Simulation summary

We ran r²SCAN on Na2LaIrH8 in P-3m1 and found that its electron band mass is 0.92 mₑ.

When CsThS2F in P21/m is calculated with r2SCAN+rVV10, the electron band mass is 1.30 mₑ.

When C8H14Cl2Cu2N4S2 in P21/c is calculated with r2SCAN+rVV10, the electron band mass is 16.00 mₑ.

We ran r²SCAN on Sr3(SeO3)2I2 in C2 and found that its electron band mass is 2.70 mₑ.

When Tl2Pd3(P2O7)2 in Imma is calculated with r²SCAN, the electron band mass is 1.90 mₑ.

We ran r²SCAN on CdRu2O6 in P-31m and found that its electron band mass is 1.30 mₑ.

When TlZrS2F in P21/m is calculated with r²SCAN, the electron band mass is 0.96 mₑ.

We ran r2SCAN+U on Li4MnPtO6 in C2 and found that its electron band mass is 1.90 mₑ.

We ran r2SCAN+U on Sr2CoPdO5 in Cmc21 and found that its electron band mass is 1.30 mₑ.

We ran r2SCAN+rVV10 on RbAlS3 in Cc and found that its electron band mass is 2.30 mₑ.

When Nb2O5 in P-1 is calculated with r²SCAN, the electron band mass is 2.00 mₑ. Experiment gives Nb2O5 (phase not stated) an electron mass of 3 m_e (density-of-states).

We ran r2SCAN+rVV10 on Li2Ba2CeSe5 in C2/m and found that its electron band mass is 21.00 mₑ.

When Na4SeO5 in I4 is calculated with r²SCAN, the electron band mass is 0.59 mₑ.

We ran r2SCAN+rVV10 on NaSbSe2 in C2/c and found that its electron band mass is 0.27 mₑ.

When CuScSnS3 in Pnma is calculated with r²SCAN, the electron band mass is 1.10 mₑ.

When LiTi(CO3)(PO4) in P21 is calculated with r²SCAN, the electron band mass is 7.50 mₑ.

We ran r²SCAN on double perovskite NaPr2IrO6 and found that its electron band mass is 10.00 mₑ.

We ran r2SCAN+rVV10 on SrMgBiF in P4/nmm and found that its electron band mass is 0.28 mₑ.

When BiIn2RuO8 in Cmmm is calculated with r²SCAN, the electron band mass is 6.40 mₑ.

We ran r2SCAN+U on Na3Ba2UO6 in C2/m and found that its electron band mass is 2.30 mₑ.

We ran r2SCAN+U on YWO4 in C2 and found that its electron band mass is 2.80 mₑ.

When K2MnV2O7 in P-421m is calculated with r2SCAN+U, the electron band mass is 15.00 mₑ.

When BaMg2(BO3)2 in P-1 is calculated with r²SCAN, the electron band mass is 0.52 mₑ.

When Na5LuW4O16 in I41/a is calculated with r²SCAN, the electron band mass is 4.10 mₑ.

When Cs3Sc2PuS6 in C2/m is calculated with r2SCAN+rVV10, the electron band mass is 2.60 mₑ.

We ran r2SCAN+rVV10 on C24H18BrCo2KO8 in P-1 and found that its electron band mass is 2.40 mₑ.

We ran r2SCAN+rVV10 on C10H8Br2N2Pb in C2/c and found that its electron band mass is 2.30 mₑ.

We ran r2SCAN+U+rVV10 on NaTlMnBr6 in P312 and found that its electron band mass is 0.28 mₑ.

We ran r2SCAN+U on BaCaVF6 in P-31c and found that its electron band mass is 0.57 mₑ.

When Tl2CeS3 in C2/m is calculated with r2SCAN+rVV10, the electron band mass is 38.00 mₑ.

When BaHfSe3 in P-1 is calculated with r2SCAN+rVV10, the electron band mass is 0.27 mₑ.

We ran r2SCAN+rVV10 on C14H10N6O4Zn in Cc and found that its electron band mass is 13.00 mₑ.